At the r²SCAN level, Tm₄Rh₇Ge₆ (Im-3m) shows a nearest-neighbour bond length d(Rh–Ge) of 2.55 angstrom and a nearest-neighbour bond length d(Tm–Rh) of 2.93 angstrom.

According to r2SCAN+U, Rb₂PuBr₄Cl₂ (C2/m) has a nearest-neighbour bond length d(Pu–Cl) of 2.59 angstrom, a nearest-neighbour bond length d(Pu–Br) of 2.77 angstrom and a nearest-neighbour bond length d(Rb–Cl) of 3.36 angstrom.

According to r²SCAN, Hf₃Ni₄As₄ (I-42m) has a nearest-neighbour bond length d(Ni–As) of 2.44 angstrom and a nearest-neighbour bond length d(Hf–Ni) of 2.48 angstrom.

At the r²SCAN level, ScMg₂Ni (I4/mmm) shows a nearest-neighbour bond length d(Sc–Ni) of 2.64 angstrom, a nearest-neighbour bond length d(Mg–Ni) of 2.72 angstrom and a minimum Mg–Mg interatomic distance of 3.15 angstrom.

According to r2SCAN+rVV10, RhZrTe₂ (P2₁/c) has a nearest-neighbour bond length d(Rh–Te) of 2.65 angstrom and a nearest-neighbour bond length d(Rh–Zr) of 2.80 angstrom.

According to r²SCAN, PaVSiO₆ (P312) has a nearest-neighbour bond length d(Si–O) of 1.79 angstrom, a nearest-neighbour bond length d(V–O) of 1.98 angstrom and a nearest-neighbour bond length d(Pa–O) of 2.21 angstrom.

According to r²SCAN, Zr2Rh3Ge (P63/mmc) has a nearest-neighbour bond length d(Rh–Ge) of 2.52 angstrom and a nearest-neighbour bond length d(Zr–Rh) of 2.88 angstrom.

According to r2SCAN+rVV10, Li₃Ba₂US₆ (C2/m) has a nearest-neighbour bond length d(Li–S) of 2.45 angstrom, a nearest-neighbour bond length d(U–S) of 2.62 angstrom and a nearest-neighbour bond length d(Ba–S) of 3.10 angstrom.

According to r²SCAN, vanadium-gallium (P4/mmm) has a nearest-neighbour bond length d(V–Ga) of 2.62 angstrom and a minimum V–V interatomic distance of 2.62 angstrom.

At the r²SCAN level, cubic Rb₂KHoF₆ shows a nearest-neighbour bond length d(Ho–F) of 2.14 angstrom, a nearest-neighbour bond length d(K–F) of 2.50 angstrom and a nearest-neighbour bond length d(Rb–F) of 3.29 angstrom.

According to r²SCAN, Zr₂Ag₂Zn₁₅ (R-3m) has a minimum Zn–Zn interatomic distance of 2.47 angstrom, a nearest-neighbour bond length d(Ag–Zn) of 2.65 angstrom and a nearest-neighbour bond length d(Zr–Zn) of 3.03 angstrom.

At the r²SCAN level, CsRbAlF6 (P3m1) shows a nearest-neighbour bond length d(Al–F) of 1.80 angstrom, a nearest-neighbour bond length d(Rb–F) of 3.03 angstrom and a nearest-neighbour bond length d(Cs–F) of 3.04 angstrom.

At the r²SCAN level, Co3AuN (Pm-3m) shows a nearest-neighbour bond length d(Co–N) of 1.91 angstrom and a nearest-neighbour bond length d(Co–Au) of 2.70 angstrom.

According to r²SCAN, Fe₂CoZnN (P4/mmm) has a nearest-neighbour bond length d(Co–N) of 1.88 angstrom, a nearest-neighbour bond length d(Fe–N) of 1.89 angstrom and a nearest-neighbour bond length d(Fe–Zn) of 2.67 angstrom.

According to r²SCAN, VMo₂Cr (Fm-3m) has a nearest-neighbour bond length d(Mo–Cr) of 2.62 angstrom and a nearest-neighbour bond length d(V–Mo) of 2.62 angstrom.

At the r2SCAN+rVV10 level, K2RaCl4 (Cmcm) shows a nearest-neighbour bond length d(K–Cl) of 3.00 angstrom and a nearest-neighbour bond length d(Ra–Cl) of 3.12 angstrom.

According to r²SCAN, Ti4AlCN2 (P63/mmc) has a nearest-neighbour bond length d(Ti–N) of 2.07 angstrom, a nearest-neighbour bond length d(Ti–C) of 2.13 angstrom and a nearest-neighbour bond length d(Ti–Al) of 2.82 angstrom.

According to r²SCAN, MoFe₄Ir₁₅ (P4/mmm) has a nearest-neighbour bond length d(Fe–Ir) of 2.66 angstrom, a minimum Ir–Ir interatomic distance of 2.69 angstrom and a nearest-neighbour bond length d(Mo–Ir) of 2.70 angstrom.

According to r²SCAN, V3Cr2Rh (P4/mmm) has a nearest-neighbour bond length d(V–Cr) of 2.52 angstrom and a nearest-neighbour bond length d(V–Rh) of 2.62 angstrom.

According to r²SCAN, Y₄PSe₃ (I4/mmm) has a nearest-neighbour bond length d(Y–P) of 2.71 angstrom and a nearest-neighbour bond length d(Y–Se) of 2.86 angstrom.

According to r2SCAN+rVV10, Ni₂PdSe₆ (C2/m) has a nearest-neighbour bond length d(Ni–Se) of 2.37 angstrom and a nearest-neighbour bond length d(Pd–Se) of 2.50 angstrom.

According to r²SCAN, YHf₂B₆ (P6/mmm) has a minimum B–B interatomic distance of 1.79 angstrom, a nearest-neighbour bond length d(Hf–B) of 2.56 angstrom and a nearest-neighbour bond length d(Y–B) of 2.59 angstrom.

According to r²SCAN, LiBiHfS₄ (Imma) has a nearest-neighbour bond length d(Li–S) of 2.45 angstrom, a nearest-neighbour bond length d(Hf–S) of 2.54 angstrom and a nearest-neighbour bond length d(Bi–S) of 2.78 angstrom.

At the r²SCAN level, Sc₃Ni₆Al₂ (Im-3m) shows a nearest-neighbour bond length d(Ni–Al) of 2.40 angstrom and a nearest-neighbour bond length d(Sc–Ni) of 2.64 angstrom.